Computed values

RPBE on rescaled PBEsol geometries predicts that the (153) surface plane of titanium nitride (TiN) in Fm-3m (unreconstructed, vicinal to N-ended (111), lowest-energy edge termination in PBEsol at midway chemical potentials, whose least coordinated atom is N with 3 neighbours, with 1 fewer N atom per period than the crystal and its terraces would have) (remark: not checked against measurements) has a work function of 3.65 eV. Experimentally, TiN (Fm-3m) has a work function of 4.7 eV.
scalar-relativistic CCSD(T) predicts that the Y + Ba system (two neutral atoms in free space) (lowest electronic state found, relative to the separate atoms) (remark: not checked against measurements) has an interaction energy at a separation of 0.8 Å of 638.1 eV, an interaction energy at a separation of 0.9 Å of 414.5 eV, an interaction energy at a separation of 1 Å of 279.9 eV, an interaction energy at a separation of 1.1 Å of 193.4 eV, an interaction energy at a separation of 1.2 Å of 134.6 eV and an interaction energy at a separation of 1.3 Å of 94.49 eV.
HSE predicts that HfO2 with the monoclinic P21/c structure, Cr acceptors on 6.25% of the cation sublattice, O-site vacancies (1.56%) providing charge compensation (stress-free, one quasi-random Hf30Cr2O63 cell) has a mean strain-clamped static permittivity, electronic plus ionic of 16.8, a lowest principal clamped static permittivity ε^S of 14.3, a middle principal static relative permittivity at fixed strain of 17.2 and a maximum principal value of the clamped static dielectric tensor (constant strain) of 18.8.
HSE06 on r2SCAN geometries gives an O atom (neighbours Ga at 1.85 Å (which has 4 O), Zn at 1.96 Å (4 O), In at 2.07 Å (4 O); 3.66 Å from the defect) at an O vacancy holding one H (charge 0; as H on metal; the missing O was bonded to 3 In; nearest metals In at 2.0 Å, In at 2.3 Å, In at 2.5 Å, In at 3.0 Å and In at 3.5 Å) in amorphous multicomponent oxide with In, Ga and Zn cations in a mole ratio of 3:2:1 (remark: a learned potential made the glass; it may ionize in a larger cell; this form is never the stable one in HSE06) an integrated s spin density within the atom's PAW sphere of 0.008 electrons and a p-orbital spin population in the atom's PAW sphere of 0.061 electrons.
LAK on r2SCAN geometries gives an H atom (neighbours Ga at 1.62 Å (which has 3 O), In at 1.91 Å (4 O); nearest O at 2.76 and 2.76 Å) at an O vacancy holding one H (charge -1; as H on metal; the missing O was bonded to 2 In and 1 Ga; nearest metals Ga at 1.7 Å, In at 1.9 Å, Ga at 3.3 Å, Zn at 3.6 Å and In at 3.7 Å) in amorphous InGaZnO4 with a low mass density of 4.75 g cm⁻³ (remark: such values missed their lab check, which had only other elements; a learned potential made the glass; it may ionize in a larger cell; metals trap two of the electrons, and in HSE06 such forms are almost never as stable as charge +1) an electric quadrupole coupling constant C_Q of the ²H nucleus of 0.102 MHz and an asymmetry parameter η of the electric field gradient tensor of 0.07.
r²SCAN gives a V_O filled by two H in amorphous In-Ga-Zn-O, In:Ga:Zn = 1:3:6 (mean over sites) (remark: a learned potential made the glass; not checked against measurements) a ΔE per H for filling the vacancy from H2(g), q = 0 (empty) → 0 (filled), E_F = E_CBM (negative = favorable) of 0.03 eV and a ΔE per H for filling the vacancy from H2(g), q = +2 (empty) → 0 (filled), E_F = E_CBM (negative = favorable) of 0.04 eV.
HSE06 on r2SCAN geometries predicts that a Zn atom (bonded to 4 O; 2.57 Å from the defect) at an O vacancy (charge 0; the missing O was bonded to 1 In, 1 Ga and 2 Zn; nearest metals Zn at 1.5 Å, Ga at 1.7 Å, In at 1.9 Å, Zn at 2.6 Å and Zn at 3.6 Å) in amorphous In-Ga-Zn oxide (In:Ga:Zn = 2:1:2) (remark: such values missed their lab check; a learned potential made the glass) has a ⁶⁷Zn quadrupolar coupling constant C_Q of 33.9 MHz.
ωB97M-V//ωB97X-D3(BJ) gives the gas-phase dissociative electron attachment e⁻ + Sn(NHMe)4 → Sn(NHMe)3 + NHMe⁻ (remark: not checked against measurements) a thermodynamic energy threshold E_thr at 0 K of 2.35 eV.
PBEsol ΔSCF on r2SCAN+rVV10 geometries gives a surface Mo atom (bonded to 2 O and 10 Mo, and to N of the adsorbate; 1.0 Å below the adsorbate-free surface's top heavy atom) beside intact adsorbed HfCp(NMe2)3 on (110) surface of molybdenum with a 2×1 superstructure of oxygen in threefold hollows at half-monolayer coverage (coverage 0.89 per nm²) (remark: its lab check passed, but had no case like this; at best metastable, as a reacted form is lower) a BE(Mo 3d5/2) relative to the Fermi edge with single-line experimental calibration of 228.35 eV and a Mo 3d5/2 relative binding energy (substrate line set to zero) of 0.45 eV.
ωB97M-V/SMD//B3LYP-D4 predicts that the aqueous cleavage of the Si-N bond of Si(NH2)2(OH)-NHSiH3 (a cluster model of silicon nitride) by OH⁻ (1 further explicit water, etchant at 1 mol/L, associative path) (remark: this method missed its lab check; with so few waters the separated reactants lie too high, so the etchant seems too reactive; ωB97M-V's Si-N barriers are far below those from measured etch rates) has a gas-phase electronic energy term in the Gibbs free energy barrier ΔG‡ at 25 °C of 54.7 kJ mol⁻¹, a solvation part of ΔG_act (continuum model, T = 25 °C) of -4.6 kJ mol⁻¹, a contribution of the zero-point energy change to the free energy of activation at 25 °C of -6.7 kJ mol⁻¹, a ΔH‡_thermal (25 °C, excl. ZPE) of -3.5 kJ mol⁻¹ and a −TΔS‡ at 25 °C of 9.6 kJ mol⁻¹.
rev-vdW-DF2//r2SCAN+rVV10 predicts that the etch step (*Si)SiF3 + HCl(g) → *SiH + SiClF3(g) (HCl breaking the last Si-Si back bond; once the site has reacted with 2 F2) on (100) silicon with a 2×1 dimer reconstruction and every dimer atom singly F-terminated (1.18 nm² cell) (remark: not checked against measurements; may include the relief of strain in an etched pit) has a ΔE (separated reactants → separated products) of -0.90 eV, an energy change on forming the adsorbed products from the separated reactants of -1.27 eV and a desorption energy of the gas-phase product of 0.37 eV.
transition-state theory on PBE0-D3(BJ) predicts that the gas-phase reaction TiCp2Me2 + H2O → TiCp2Me(OH) + CH4 (remark: not checked against measurements; the barrier from the reactants' complex may be much higher) has a decadic logarithm of the rate per molecule (s⁻¹) at T = 200 °C with 100 Pa of the co-reactant of -7.3, a decadic logarithm of the rate per molecule (s⁻¹) at T = 300 °C with 100 Pa of the co-reactant of -5.7 and a decadic logarithm of the rate per molecule (s⁻¹) at T = 400 °C with 100 Pa of the co-reactant of -4.6.
scalar-relativistic LDA predicts that the Ga + Re system (two neutral atoms in free space) (lowest electronic state found, relative to the separate atoms) (remark: not checked against measurements) has an interaction energy at a separation of 0.8 Å of 453.9 eV and an interaction energy at a separation of 0.9 Å of 272.7 eV.
B3LYP-D4/C-PCM with no outer waters gives [Ga(OH)4]⁻(aq) (tetrahedral, singlet) a largest harmonic wavenumber of 3813 1/cm.
r2SCAN+rVV10 predicts that the reaction O-HfCl3* + H2 → O-HfHCl2* + HCl (co-reactant's ligand exchange; following O-H* + HfCl4 → O-HfCl3* + HCl; the grafted Hf is bonded to one O and one OH of the surface) on α-cristobalite SiO2(101) terminated by 4.9 non-geminal single silanol groups per nm² (1.63 nm² cell) (remark: this method missed its lab check on barriers) has an activation energy from the adsorbed state of 1.65 eV, a ΔE‡ measured from the infinitely separated reactants of 1.58 eV, an activation energy of the reverse reaction starting from the adsorbed products of 0.03 eV and an E_a,overall incl. desorption (largest energy increase from any state to a later one) of 2.06 eV.
ωB97M-V//ωB97X-D3(BJ) predicts that gaseous SiH3(hfac) (name: (hexafluoroacetylacetonato)silane) has a C 2p component of the MO emptied upon vertical ionization of 56 %, an O 2p component of the MO emptied upon vertical ionization of 35 % and an RMS radius of the orbital vacated by vertical ionization of 1.7 Å.
HISS gives an O2 molecule at an interstitial site in amorphous InGaZnO with an In:Ga:Zn ratio of 1:1:2 (at a site beside a void where it rests at charge 0 as a triplet O2 molecule, with O bonded to no metal, and O bonded to no metal) (remark: a learned potential made the glass; not checked against measurements, and a related check on crystals missed; one site in one model) a (0/2−) thermodynamic transition level below the conduction band edge of 0.70 eV, a (0/−) thermodynamic transition level below the conduction band edge of 0.99 eV and a (−/2−) thermodynamic transition level below the conduction band edge of 0.40 eV.
HSE06//r2SCAN+rVV10 predicts that the reaction O(surface) + Cl2(g) → 2 Cl(surface) + 1/2 O2(g) on originally adsorbate-free bixbyite Y2O3(111) following oxygen-to-chlorine exchange (4.6 O removed per nm², 2 Cl added per O removed) (1.94 nm² cell) (remark: not checked against measurements; a rebuilt layer, which a real surface needn't reach) has a coverage-averaged reaction energy, 0 → this coverage of -1.71 eV.
harmonic transition-state theory on optB88-vdW//rev-vdW-DF2 predicts that the reaction CH2C(O)CHCO* + O* → CHC(O)CHCO* + OH* on Co(0001) (remark: the same calculation in rev-vdW-DF2 missed its lab check on barriers) has a log10 of the forward rate constant in s⁻¹ at 200 °C, per site at unit coverages of -1.4, a log10 of the forward rate constant in s⁻¹ at 300 °C, per site at unit coverages of 1.1, a log10 of the forward rate constant in s⁻¹ at 400 °C, per site at unit coverages of 2.9 and a log10(k_rev/s⁻¹) at 300 °C, per site at unit coverages of 6.2.
B2GP-PLYP-D3(BJ)//ωB97X-D3(BJ) predicts that the gas-phase dissociative electron attachment e⁻ + SnMeBr2 → SnBr2⁻ + CH3 (remark: not checked against measurements) has a thermodynamic energy threshold E_thr at 0 K of -0.77 eV.
r2SCAN on HSE06 geometries gives iron at an interstitial site (Fe(i)) in β-Si3N4 (charge 0, spin 1, about S6 symmetry, nucleus: Fe with 6 N at 2.47 to 2.48 Å and 6 Si at 2.77 Å, part of the defect and with the most spin) a Voronoi spin population of the atom of 2.188 electrons.
LAK predicts that lithium strontium germanide (LiSrGe2) in Pnma (r2SCAN structure, axes b < a < c) has a Sharvin conductance per unit area through the (111) plane of 0.271 ×10¹⁵ S/m².
DD-RSH-CAM predicts that a sulfur substitutional on oxygen (SO) in monoclinic Ga2O3 (on the 4i site with 3 Ga neighbours at a mean 1.91 Å) (remark: the host's gap may be too wide) has a (2+/0) thermodynamic transition level above the valence band edge of 2.62 eV and a (2+/0) thermodynamic transition level below the conduction band edge of 3.13 eV.
LAK + Boltzmann transport with a constant mean free path gives PtSbSe in P213 (r2SCAN structure) (remark: not checked against measurements) a transverse orbital magnetoresistance Δρ/ρ at Bλ = 100 T nm (averaged over three axes) of 1.6 %, a transverse orbital magnetoresistance Δρ/ρ at Bλ = 1000 T nm (averaged over three axes) of 47 %, a longitudinal orbital MR (three-axis average, field × mean free path = 100 T nm) of 0.65 % and a longitudinal orbital MR (three-axis average, field × mean free path = 1000 T nm) of 22 %.
r2SCAN+rVV10 gives a free-standing (101) film of 8 cation layers cut from polar orthorhombic (Pca21) HfO2 (polar axis c, with 2 H2O taken up on each face and 1 × (H⁺ taken off on the positive face and H⁺ added on the negative face) per 36 Å² cell) (remark: not checked against measurements) a relaxation of the metal-layer spacing d_1,2 compared with the bulk crystal (first layer on the positive side of the polarization) of -4.6 %, a relaxation of the metal-layer spacing d_2,3 compared with the bulk crystal (first layer on the positive side of the polarization) of 2.4 %, a relaxation of the metal-layer spacing d_3,4 compared with the bulk crystal (first layer on the positive side of the polarization) of -1.0 %, a relaxation of the metal-layer spacing d_4,5 compared with the bulk crystal (first layer on the positive side of the polarization) of 0.5 %, a relaxation of the metal-layer spacing d_5,6 compared with the bulk crystal (first layer on the positive side of the polarization) of -0.4 % and a relaxation of the metal-layer spacing d_6,7 compared with the bulk crystal (first layer on the positive side of the polarization) of 0.6 %.
transition-state theory on r2SCAN+rVV10 predicts that the reaction Si-O + NH3 → Si-NH2 + H-O of one molecule with one Si-O bond in amorphous carbon-doped silicon oxide (SiCOH) with a methyl/Si molar ratio of unity (represented by Si22C22O33H66) (at one 1.63 Å bond picked as typical, with the attacked Si bonded to 3 O and 1 C, and the leaving O to 2 Si at an angle of 133° to the bond) (remark: not checked against measurements; the glass is a bond-switching model; may be several orders of magnitude too high; no tunnelling or back reaction) has an intrinsic rate constant at 25 °C with the molecule in place at the bond (log10 of the value in s⁻¹) of -16.5 and a log10 per-bond rate (s⁻¹, equilibrated with 1 bar of gas, 25 °C) of -21.6.
rev-vdW-DF2 gives the W-Al compound WAl5 in P6322 a maximum phonon frequency without LO-TO splitting of 398 1/cm, an E_ZPE of 0.045 eV atom⁻¹ and a phonon entropy at 298 K per mole of formula units of 147.9 J/(mol K).
PBEsol + harmonic transition-state theory on rescaled RPBE geometries and vibrations predicts that helium interstitial migration in Ni in Fm-3m (ferromagnetic, under 1 bar of He, as if the solution stayed dilute and no compound formed) (remark: not checked against measurements; rough, as the barrier is comparable to kT) has a base-10 logarithm of the permeability in atoms per meter per second at 100 °C of -47.2, a base-10 logarithm of the permeability in atoms per meter per second at 400 °C of -18.5 and a base-10 logarithm of the permeability in atoms per meter per second at 800 °C of -5.3.
ωB97M-V/C-PCM//B3LYP-D4 predicts that the wet-etch step in which aqueous HF2⁻ breaks the Ge-H bond of SiGe (modeled as the cluster Ge(SiH3)2F-H) (3 further explicit waters, etchant at 1 mol/L, direct path with no adduct) (remark: this method missed its lab check; ωB97M-V's barriers for Ge and SiGe are far above those from measured etch rates) has a largest free energy barrier at 25 °C measured from the reactants or any preceding minimum of 123.1 kJ mol⁻¹ and a log10 of the Eyring rate constant per bond (s⁻¹) at 25 °C and 1 M etchant of -8.8.
ωB97X-D3(BJ) predicts that gaseous GeHMe2⁺ (singlet, cation of: hydridodimethylgermanium) has a centre-to-ligand Ge–H distance of 1.526 Å, a centre-to-ligand Ge–C distance of 1.904 Å, a C–Ge–C angle of 124 degrees and an angle between the Ge–C and Ge–H bonds of 118 degrees.
PBEsol on rescaled r2SCAN geometries gives a freestanding 1.72 nm (100) film of tantalum arsenide (TaAs) in I41md (10 atomic layers) a density of states at the Fermi level of 0.279 states/(eV atom).
r²SCAN predicts that the polar Pca2₁ phase of Hf0.5Zr0.5O2 with 6.25 cat.% Y and compensating vacancies on 1.56% of O sites ((111) film at +1% biaxial strain, one quasi-random Hf15Zr15Y2O63 cell, uniform polarization reversal with the polar and spacer layers swapping roles) (remark: the same calculation in r2SCAN+rVV10 missed its lab check; real films switch at far lower fields) has an E_c,int from the path's maximum slope, forward direction of 9.3 MV/cm and an E_c (intrinsic, max. path slope, backward) of 7.4 MV/cm.